Simulation summary

amorphous Ga-Zn-O with Ga:Zn = 5:1, Ga atom (bonded to 4 O; 3.61 Å from the defect) at an O vacancy (charge +2; the missing O was bonded to 4 Ga; nearest metals Ga at 2.0 Å, Ga at 2.1 Å, Ga at 2.3 Å, Ga at 2.4 Å and Ga at 3.6 Å)
functional: LAK on r2SCAN geometries
remark: such values missed their lab check; a learned potential made the glass; the sign means little, as η is near 1
C_Q (e²qQ/h) of ⁷¹Ga: 18.8 MHz

amorphous In-Ga-O with In:Ga = 2:1, Ga atom (bonded to 4 O at 1.79 to 1.95 Å), defect-free, melt-quenched sample 7
functional: r2SCAN with semicore states
remark: such values missed their lab check; a learned potential made the glass
C_Q (e²qQ/h) of ⁷¹Ga: 26.7 MHz

amorphous In-Ga-O with In:Ga = 1:5, Ga atom (bonded to 4 O; 2.75 Å from the defect) at interstitial H (charge +1; as a hydroxyl; nearest metals Ga at 2.4 Å, Ga at 2.5 Å, Ga at 2.7 Å, Ga at 2.7 Å and In at 3.5 Å)
functional: LAK on r2SCAN geometries
remark: such values missed their lab check; a learned potential made the glass; includes a lasting rearrangement of the glass
C_Q (e²qQ/h) of ⁷¹Ga: -15.8 MHz

amorphous Ga-Zn oxide (Ga:Zn = 2:1), Ga atom (bonded to 4 O; 3.06 Å from the defect) at an O vacancy with one H 3.6 Å away (charge -1; as H on metal; the missing O was bonded to 2 Ga and 1 Zn; the metals nearest to the vacant site are Ga at 1.5 Å, Ga at 1.6 Å, Zn at 2.1 Å, Ga at 3.2 Å and Ga at 3.2 Å)
functional: LAK on r2SCAN geometries
remark: such values missed their lab check; a learned potential made the glass; metals trap two of the electrons; includes a lasting rearrangement of the glass
C_Q (e²qQ/h) of ⁷¹Ga: 13.8 MHz